α-quartz O2Si (#154), arsenic-oxygen pair (As_Si–O_i), charge 0, spin 1/2, about C1 symmetry, nucleus: O with 1 As at 1.72 Å, part of the defect and with the most spin by r2SCAN on HSE06 geometries → electric quadrupole interaction constant eQV_zz/h of O-17 11.0 MHz, spin-up minus spin-down electron count in the atom's Voronoi cell 0.790 electrons